Computed values

| crystal | case | method | remark | result |
|---|---|---|---|---|
| H interstitial in amorphous SnO$_{2}$ | mean over samples, Fermi level at the conduction band minimum, against ½H2 | HSE | a learned potential made the glass; the activation energy is too high, to judge by measurements on In-Ga-Zn oxides | E$_{f}$ + E$_{m}$ (lowest formation energy, long-range migration barrier), q = +1 -0.55 eV |
| α-As$_{2}$Se$_{3}$ | Re$_\text{As}$, on the 4e site with 3 Se neighbours at a mean 2.43 Å | r2SCAN+rVV10 with HSE06 band edges | a lower state may be missing; spin-orbit coupling matters here, and is left out; less sure for a partly filled d or f shell; a charge may not be stable | (+/2+) defect level above the top of the valence band 0.30 eV; (+/2+) defect level below the bottom of the conduction band 1.70 eV; (2−/−) defect level above the top of the valence band 1.92 eV; (2−/−) defect level below the bottom of the conduction band 0.08 eV |